First-principles data

* Al(CH3)2 + RhCl(CO)2 → Al(CH3)2Cl + Rh(CO)2 reaction with all species adsorbed on Al/Rh-terminated RhAl(110): harmonic transition-state theory on r2SCAN+rVV10//rev-vdW-DF2 (remark: the same calculation in rev-vdW-DF2 missed its lab check on barriers) log10 of the forward rate constant in s⁻¹ at 200 °C, per site at unit coverages 9.8, log10 of the forward rate constant in s⁻¹ at 300 °C, per site at unit coverages 10.6, log10 of the forward rate constant in s⁻¹ at 400 °C, per site at unit coverages 11.2, log10 of the reverse rate constant in s⁻¹ at 300 °C, per site at unit coverages 4.3
* elementary step cyclo[C(CHCH)CCHCHCH]* + O* -> cyclo[C(CCH)CCHCHCH]* + OH* on the Ir(211) surface: harmonic transition-state theory on optB88-vdW//rev-vdW-DF2 (remark: the same calculation in rev-vdW-DF2 missed its lab check on barriers) log10 of the forward rate constant in s⁻¹ at 200 °C, per site at unit coverages -5.7, log10 of the forward rate constant in s⁻¹ at 300 °C, per site at unit coverages -2.3, log10 of the forward rate constant in s⁻¹ at 400 °C, per site at unit coverages 0.2, log10 of the reverse rate constant in s⁻¹ at 300 °C, per site at unit coverages -2.4
* elementary step NH2N* + * → NH2* + N* on Ru(0001): harmonic transition-state theory on rev-vdW-DF2 (remark: this method missed its lab check on barriers) log10 of the rate constant of the forward reaction in s⁻¹ at 200 °C 8.6, log10 of the rate constant of the forward reaction in s⁻¹ at 300 °C 9.4, log10 of the rate constant of the forward reaction in s⁻¹ at 400 °C 10.0, log10 of the reverse rate constant in s⁻¹ at 300 °C, per site at unit coverages -4.9
* Si(CH3)2* dissociation into SiCH3* and CH3* on the Al-terminated θ-CuAl2(001) surface: harmonic transition-state theory on rev-vdW-DF2 (remark: this method missed its lab check on barriers) log10 of the rate constant of the forward reaction in s⁻¹ at 200 °C 2.9, log10 of the rate constant of the forward reaction in s⁻¹ at 300 °C 4.6, log10 of the rate constant of the forward reaction in s⁻¹ at 400 °C 5.8, log10 of the reverse rate constant in s⁻¹ at 300 °C, per site at unit coverages 4.4
* the reaction BHN(C(CH3)(NCH(CH3)2))(CH(CH3)2)* → iPr-amd* + BH* on Cu(111), iPr-amd: N,N'-diisopropylacetamidinate: harmonic transition-state theory on optB88-vdW//rev-vdW-DF2 (remark: the same calculation in rev-vdW-DF2 missed its lab check on barriers) log10 of the rate constant of the forward reaction in s⁻¹ at 200 °C -0.7, log10 of the rate constant of the forward reaction in s⁻¹ at 300 °C 1.6, log10 of the rate constant of the forward reaction in s⁻¹ at 400 °C 3.3, log10 of the reverse rate constant in s⁻¹ at 300 °C, per site at unit coverages 9.0
* dissociation of adsorbed SiH3I into SiH3* and I* on Si-terminated CoSi2(111): harmonic transition-state theory on optB88-vdW//rev-vdW-DF2 (remark: the same calculation in rev-vdW-DF2 missed its lab check on barriers) log10 of the rate constant of the forward reaction in s⁻¹ at 200 °C 5.9, log10 of the rate constant of the forward reaction in s⁻¹ at 300 °C 6.9, log10 of the rate constant of the forward reaction in s⁻¹ at 400 °C 7.7, log10 of the reverse rate constant in s⁻¹ at 300 °C, per site at unit coverages -1.8, log10 γ at 300 °C, γ = reaction probability per gas-surface collision -4.9
* CH3N* dissociation to CH2N* + H* on the NiAl(110) surface exposing both Al and Ni: harmonic transition-state theory on r2SCAN+rVV10//rev-vdW-DF2 (remark: the same calculation in rev-vdW-DF2 missed its lab check on barriers) log10 of the rate constant of the forward reaction in s⁻¹ at 200 °C 4.2, log10 of the rate constant of the forward reaction in s⁻¹ at 300 °C 5.7, log10 of the rate constant of the forward reaction in s⁻¹ at 400 °C 6.8, log10 of the reverse rate constant in s⁻¹ at 300 °C, per site at unit coverages 7.0
* reaction SiF3I(a) → SiF2I(a) + F(a) on RhSi(011) in the MnP structure with Si termination (axes b < a < c): harmonic transition-state theory on RPBE//rev-vdW-DF2 (remark: further bonds break past the saddle; the reactant is unbound in this method, so this means little) log10 of the rate constant of the forward reaction in s⁻¹ at 200 °C 2.5, log10 of the rate constant of the forward reaction in s⁻¹ at 300 °C 4.2, log10 of the rate constant of the forward reaction in s⁻¹ at 400 °C 5.4